{"formula": "imidazole adsorbed on β-Si3N4(0001) with 6.0 NH2 and 6.0 NH per nm²", "case": "coverage 0.67 per nm², intact", "xc": "ωB97M-V//r2SCAN+rVV10", "remark": "not checked against measurements", "adsorption energy (negative if bound) [eV]": -0.60}
{"formula": "CH₃NH₂ adsorbate on the mixed molybdenum/nitrogen termination of beta-Mo₂N(001)", "xc": "RPBE//rev-vdW-DF2", "remark": "the same calculation in rev-vdW-DF2 missed its lab check", "adsorption energy (negative if bound) [eV]": -0.74, "formation energy (against CH4(g), NH3(g) and H2(g)) [eV]": 0.42}
{"formula": "SiHMe3 adsorbed on bare W(110)", "case": "non-dissociative adsorption, θ = 0.88 nm⁻²", "xc": "rev-vdW-DF2", "remark": "the same calculation in r2SCAN+rVV10 missed its lab check; at best metastable, as a reacted form is lower in r2SCAN+rVV10", "adsorption energy (negative if bound) [eV]": -0.39}
{"formula": "N2O adsorbed on Si(100)-(2×1), with one H on each dimer atom", "case": "coverage 0.85 per nm², intact", "xc": "rev-vdW-DF2//r2SCAN+rVV10", "remark": "not checked against measurements; at best metastable, as a reacted form is lower in r2SCAN+rVV10", "adsorption energy (negative if bound) [eV]": -0.15}
{"formula": "Sn(NMe2)4 adsorbed on fluorinated monoclinic HfO2(001), with 7.6 bridging F per nm²", "case": "non-dissociative adsorption, θ = 0.95 nm⁻²", "xc": "rev-vdW-DF2//r2SCAN+rVV10", "remark": "not checked against measurements; one of several forms of this termination; the surface is metastable, as it has a lower form", "adsorption energy (negative if bound) [eV]": -2.43}
{"formula": "Ru(dmbd)(CO)3 adsorbed on Ru(0001)", "case": "dmbd: 2,3-dimethylbutadiene", "xc": "r2SCAN+rVV10//rev-vdW-DF2", "remark": "the same calculation in rev-vdW-DF2 missed its lab check; a ligand is bound by another atom than usual; some starts fell apart, so it may be short-lived", "adsorption energy (negative if bound) [eV]": -4.39, "formation energy (against Ru(s), CH4(g), H2O(g) and H2(g)) [eV]": 8.26}
{"formula": "HNMe2 adsorbed on α-cristobalite SiO2(101) with 4.9 F per nm²", "case": "non-dissociative adsorption, θ = 0.61 nm⁻²", "xc": "rev-vdW-DF2//r2SCAN+rVV10", "remark": "not checked against measurements", "adsorption energy (negative if bound) [eV]": -0.62}
{"formula": "clean C54-TiSi₂(001) with adsorbed CF₃", "case": "non-dissociative adsorption, θ = 0.64 nm⁻²", "xc": "rev-vdW-DF2", "remark": "not checked against measurements; the thin slab distorts; the surface is metastable, as it has a lower form", "adsorption energy (negative if bound) [eV]": -2.69}
{"formula": "SiHCl₃ on hydroxylated bixbyite Y₂O₃(111) with 3.1 bridging OH per nm²", "case": "non-dissociative adsorption, θ = 0.52 nm⁻²", "xc": "RPBE-D3//r2SCAN+rVV10", "remark": "not checked against measurements; at best metastable, as a reacted form is lower in r2SCAN+rVV10", "adsorption energy (negative if bound) [eV]": -1.59}
{"formula": "Ga(NMe2)3 adsorbed on hydroxylated α-Al2O3(0001), with 15.3 bridging OH per nm²", "case": "non-dissociative adsorption, θ = 0.73 nm⁻²", "xc": "ωB97M-V//r2SCAN+rVV10", "remark": "not checked against measurements; counts from the monomer, though the vapour can be largely dimers", "adsorption energy (negative if bound) [eV]": -1.59}
{"formula": "SiCl₂(ads) on clean Ir(111)", "case": "non-dissociative adsorption, θ = 0.98 nm⁻²", "xc": "vdW-DF2", "remark": "the same calculation in r2SCAN+rVV10 missed its lab check; at best metastable, as a reacted form is lower in r2SCAN+rVV10", "adsorption energy (negative if bound) [eV]": -2.46}
{"formula": "RuCp2 adsorbed on diamond(100)-(2×1), with one H on each dimer atom", "case": "non-dissociative adsorption, θ = 0.99 nm⁻²", "xc": "r2SCAN+rVV10", "remark": "not checked against measurements", "adsorption energy (negative if bound) [eV]": -0.48}